Simulation summary

| Formula | System | Method | Remark | Result |
|---|---|---|---|---|
| clean (110) surface of tungsten | HfCl4 adsorbed on a full inhibitor layer of aniline (bound by aniline → C6H6N* + ½ H2; 2.7 per nm²), less one molecule per cell,, 1.48 nm² cell, gas at 10 Pa | transition-state theory on r2SCAN+rVV10 | not checked against measurements; with estimated vibrations | base-10 logarithm of the equilibrium fractional coverage of the intact adsorbate at 250 °C, without reactions 0.0 |
| a-Al<sub>2</sub>O<sub>3</sub> (7.2 OH/nm²) | MoO2Cl2 adsorbed on a full inhibitor layer of (dimethylamino)dimethyl(octyl)silane (bound by SiMe2(nOct)(NMe2) + H* → SiC10H23* + C2H7N; 2.7 per nm²), 1.11 nm² cell | transition-state theory on HSE06-D3(BJ)//r2SCAN+rVV10 | not checked against measurements; one patch of a glass that a learned potential made; the slab has a lower form; with estimated vibrations | Arrhenius activation energy for molecular desorption (400 °C) 0.62 eV; log10 of the molecular desorption rate constant in s⁻¹ at 250 °C 10.4; log10 of the molecular desorption rate constant in s⁻¹ at 400 °C 11.8; log10 of the molecular desorption rate constant in s⁻¹ at 550 °C 12.6 |
| a-HfO<sub>2</sub> (6.7 OH/nm²) | reaction [C6H6N]* + GaMe3 → Me* + [C6H6N]GaMe2 (GaMe3 = trimethylgallium) at a full inhibitor layer of aniline (bound by aniline + OH* → C6H6N* + H2O; 4.2 per nm²), less one molecule per cell,, 1.19 nm² cell | ωB97M-V//r2SCAN+rVV10 | not checked against measurements; one patch of a glass that a learned potential made | reaction energy including product desorption, relative to the separated reactants 0.96 eV |
| α-cristobalite SiO<sub>2</sub>(101) surface with 4.9 Cl atoms per nm² | reaction Cl* + Hf(MeCp)2Me(OMe) → OMe* + Hf(MeCp)2MeCl (Hf(MeCp)2Me(OMe) = methoxo(methyl)bis(methylcyclopentadienyl)hafnium), 1.63 nm² cell | optB88-vdW//r2SCAN+rVV10 | not checked against measurements | energy change of reaction from isolated reactants to adsorbed products -1.31 eV; reaction energy including product desorption, relative to the separated reactants -0.71 eV; desorption energy of the gaseous by-product 0.61 eV |
| clean TiN (100) facet | reaction Cu(dmap)2 → Cu(dmap)* + dmap* (Cu(dmap)2 = bis(1-dimethylamino-2-propoxo)copper) at a full inhibitor layer of aniline (bound by aniline → C6H6N* + ½ H2; 4.5 per nm²), 1.78 nm² cell | r2SCAN+rVV10 | not checked against measurements; a surface atom is drawn up, over an unknown barrier; from a constrained structure, not a true saddle | transition-state energy relative to the separated reactants 3.89 eV; shift of the transition-state energy by the inhibitor, inhibited less uninhibited surface, each at its best site 7.50 eV |
| clean (111) surface of copper | reaction Ru(EtCp)2 → C14H17Ru* + H* (by C-H scission; Ru(EtCp)2 = bis(ethylcyclopentadienyl)ruthenium) at a full inhibitor layer of 1-hexene (bound by BuCHCH2 → C6H11* + ½ H2; 2.7 per nm²), 1.48 nm² cell, gas at 10 Pa | transition-state theory on r2SCAN+rVV10 | not checked against measurements; an unconfirmed saddle; with estimated vibrations | activation energy for reaction out of the adsorbed state from the Arrhenius equation at 250 °C 1.39 eV; log10 of the prefactor of the reaction from the adsorbed state in s⁻¹ at 250 °C 13.9; common logarithm of the forward reaction rate coefficient (per second, from the adsorbed state) at 250 °C 0.5; log10 of the rate constant of the reverse reaction in s⁻¹ at 250 °C 6.1; log10 γ (γ = reaction probability per collision) at 250 °C -10.2 |
| (0001) surface of ruthenium with all fcc hollow sites occupied by hydrogen atoms | reaction Hf(NMe2)4 → HfC8H24N4(H)* (in which its N bonds to the surface's H, with what it took from the surface in brackets; Hf(NMe2)4 = tetrakis(dimethylamido)hafnium), 1.01 nm² cell | r2SCAN+rVV10 | not checked against measurements | ΔE<sub>rxn</sub> (separated reactants → adsorbed products, surface annealed) -1.58 eV |
| bare TaN(100) (cubic, distorted) | reaction Ta(NMe2)5 → Ta(NMe2)4* + NMe2* (Ta(NMe2)5 = pentakis(dimethylamido)tantalum) at a full inhibitor layer of aniline (bound by aniline → C6H6N* + ½ H2; 3.9 per nm²), less one molecule per cell,, 1.54 nm² cell | optB88-vdW//r2SCAN+rVV10 | not checked against measurements; from a constrained structure, not a true saddle; its electronic state is in doubt; the ideal slab's distortion is peculiar to this cell | transition-state energy relative to the separated reactants 1.20 eV; activation barrier from the adsorbed state 2.49 eV; shift of the transition-state energy by the inhibitor, inhibited less uninhibited surface, each at its best site 3.54 eV |
| clean (110) surface of molybdenum | reaction MoF6 → MoF5* + F* at a full inhibitor layer of butanal (bound by butanal → C4H7O* + ½ H2; 5.9 per nm²), less one molecule per cell,, 1.54 nm² cell, gas at 10 Pa | transition-state theory on optB88-vdW//r2SCAN+rVV10 | not checked against measurements; from a constrained structure, not a true saddle; other bonds change too; the adsorbed precursor is ionized, so this holds only at about one per cell; the inhibitors move aside, over an unknown barrier; the top may be a constrained point on the way into the layer; with estimated vibrations | common logarithm of the forward reaction rate coefficient (per second, from the adsorbed state) at 400 °C 8.8 |